crystal & symmetry & method & result \\
\hline
silver nickel indium fluoride (AgNiInF6) & P-31c & r2SCAN+U & 1D u_rms(Ag) at 0 K 0.047 angstrom; 1D u_rms(Ni) at 0 K 0.045 angstrom; 1D u_rms(In) at 0 K 0.040 angstrom; 1D u_rms(F) at 0 K 0.068 angstrom \\
CrSbSe3 & Pnma & r2SCAN+rVV10 & 1D u_rms(Cr) at 0 K 0.043 angstrom; 1D u_rms(Sb) at 0 K 0.044 angstrom; 1D u_rms(Se) at 0 K 0.042 angstrom \\
cobalt antimonate & P-31m & r2SCAN+U & 1D u_rms(Co) at 0 K 0.043 angstrom; 1D u_rms(Sb) at 0 K 0.029 angstrom; 1D u_rms(O) at 0 K 0.052 angstrom \\
ReTeS & F-43m & r2SCAN & 1D u_rms(Re) at 0 K 0.026 angstrom; 1D u_rms(Te) at 0 K 0.033 angstrom; 1D u_rms(S) at 0 K 0.044 angstrom \\
V3SiC & Cmcm & r2SCAN & 1D u_rms(V) at 0 K 0.038 angstrom; 1D u_rms(Si) at 0 K 0.044 angstrom; 1D u_rms(C) at 0 K 0.050 angstrom \\
manganese zirconium tin oxide (MnZrSnO6) & P42nm & r2SCAN+U & 1D u_rms(Mn) at 0 K 0.034 angstrom; 1D u_rms(Zr) at 0 K 0.034 angstrom; 1D u_rms(Sn) at 0 K 0.030 angstrom; 1D u_rms(O) at 0 K 0.054 angstrom \\
barium zirconium molybdenum oxide (Ba3Zr2MoO9) & C2/m & r2SCAN+U & 1D u_rms(Ba) at 0 K 0.037 angstrom; 1D u_rms(Zr) at 0 K 0.031 angstrom; 1D u_rms(Mo) at 0 K 0.030 angstrom; 1D u_rms(O) at 0 K 0.061 angstrom \\
Sc6Ni7Al16 & Fm-3m & r2SCAN & 1D u_rms(Sc) at 0 K 0.046 angstrom; 1D u_rms(Ni) at 0 K 0.044 angstrom; 1D u_rms(Al) at 0 K 0.049 angstrom \\
ZrTi7N8 & Fm-3m & r2SCAN & 1D u_rms(Zr) at 0 K 0.030 angstrom; 1D u_rms(Ti) at 0 K 0.040 angstrom; 1D u_rms(N) at 0 K 0.049 angstrom \\
Ba3Fe2WO9 & P-3m1 & r2SCAN+U & 1D u_rms(Ba) at 0 K 0.034 angstrom; 1D u_rms(Fe) at 0 K 0.040 angstrom; 1D u_rms(W) at 0 K 0.026 angstrom; 1D u_rms(O) at 0 K 0.057 angstrom \\
MnCo4Al5 & P4/mmm & r2SCAN & 1D u_rms(Mn) at 0 K 0.040 angstrom; 1D u_rms(Co) at 0 K 0.037 angstrom; 1D u_rms(Al) at 0 K 0.046 angstrom \\
orthorhombic Nd2TiO5 & - & r2SCAN & 1D u_rms(Nd) at 0 K 0.032 angstrom; 1D u_rms(Ti) at 0 K 0.038 angstrom; 1D u_rms(O) at 0 K 0.056 angstrom \\
erbium rhodium silicide (ErRhSi) & Pnma & r2SCAN & 1D u_rms(Er) at 0 K 0.032 angstrom; 1D u_rms(Rh) at 0 K 0.036 angstrom; 1D u_rms(Si) at 0 K 0.048 angstrom \\
BaNi(SeO4)2 & R-3 & r2SCAN+U & 1D u_rms(Ba) at 0 K 0.041 angstrom; 1D u_rms(Ni) at 0 K 0.041 angstrom; 1D u_rms(Se) at 0 K 0.036 angstrom; 1D u_rms(O) at 0 K 0.062 angstrom \\
MgTe & F-43m & r2SCAN+rVV10 & 1D u_rms(Mg) at 0 K 0.064 angstrom; 1D u_rms(Te) at 0 K 0.044 angstrom \\
La2FeSbO7 & Imma & r2SCAN+U & 1D u_rms(La) at 0 K 0.035 angstrom; 1D u_rms(Fe) at 0 K 0.040 angstrom; 1D u_rms(Sb) at 0 K 0.028 angstrom; 1D u_rms(O) at 0 K 0.056 angstrom \\